Computed values

compound  space group  method  result
La2Ni4Al3  No. 64  DFT (r2SCAN)  3p orbital population per Al atom (occupied states) 2.2; Al 3p-band center vs. EF (occupied states) -2.91 eV
Ba2Co5P4  C2/m  DFT (r2SCAN)  5p orbital population per Ba atom (occupied states) 6.0; Ba 5p-band center vs. EF (occupied states) -13.66 eV; 3d orbital population per Co atom (occupied states) 8.0; Co 3d-band center vs. EF (occupied states) -2.02 eV; 3p orbital population per P atom (occupied states) 4.0; P 3p-band center vs. EF (occupied states) -4.31 eV
Y2Pt3Al9  No. 15  DFT (r2SCAN)  4d orbital population per Y atom (occupied states) 2.5; Y 4d-band center vs. EF (occupied states) -3.16 eV; 5d orbital population per Pt atom (occupied states) 9.0; Pt 5d-band center vs. EF (occupied states) -5.44 eV; 3p orbital population per Al atom (occupied states) 2.2; Al 3p-band center vs. EF (occupied states) -4.72 eV
MgHfRh2  No. 123  DFT (r2SCAN)  5d orbital population per Hf atom (occupied states) 3.0; Hf 5d-band center vs. EF (occupied states) -3.38 eV; 4d orbital population per Rh atom (occupied states) 8.5; Rh 4d-band center vs. EF (occupied states) -3.05 eV
LuCuZrS4  No. 74  DFT (r2SCAN)  5d orbital population per Lu atom (occupied states) 1.9; 4f orbital population per Lu atom (occupied states) 14; normalized first moment of the occupied Lu 4f projected density of states about the VBM -4.44 eV; 3d orbital population per Cu atom (occupied states) 9.7; normalized first moment of the occupied Cu 3d projected density of states about the VBM -1.51 eV; 4d orbital population per Zr atom (occupied states) 2.6
Cr2NiRh9  No. 123  DFT (r2SCAN)  3d orbital population per Cr atom (occupied states) 4.9; Cr 3d-band center vs. EF (occupied states) -2.37 eV; 3d orbital population per Ni atom (occupied states) 8.7; Ni 3d-band center vs. EF (occupied states) -2.14 eV; 4d orbital population per Rh atom (occupied states) 8.2; Rh 4d-band center vs. EF (occupied states) -3.10 eV
BaAuInGe2  No. 107  DFT (r2SCAN)  5p orbital population per In atom (occupied states) 2.3; In 5p-band center vs. EF (occupied states) -3.37 eV; 4s orbital population per Ge atom (occupied states) 1.6; Ge 4s-band center vs. EF (occupied states) -8.11 eV; 4p orbital population per Ge atom (occupied states) 3.0; Ge 4p-band center vs. EF (occupied states) -2.85 eV
C5H5NS  P21/c  r²SCAN+rVV10  2p orbital population per C atom (occupied states) 2.7; normalized first moment of the occupied C 2p projected density of states about the VBM -5.55 eV; 1s orbital population per H atom (occupied states) 0.6; normalized first moment of the occupied H 1s projected density of states about the VBM -6.90 eV; 2p orbital population per N atom (occupied states) 3.2; normalized first moment of the occupied N 2p projected density of states about the VBM -6.87 eV